Computed values

HSE run on cobalt vanadium oxide (CoVO3) (space group Cmcm) finished: calculated VBM–CBM gap = 3.59 eV
HSE12s run on BaCa (space group Pmmn) finished: calculated VBM–CBM gap = 0.00 eV
TPSSh run on barium ruthenium hydride (Ba2RuH6) (space group Fm-3m) finished: calculated VBM–CBM gap = 2.88 eV
r2SCAN+D4 run on Cs4AgAuPAs (space group Cm) finished: calculated VBM–CBM gap = 1.12 eV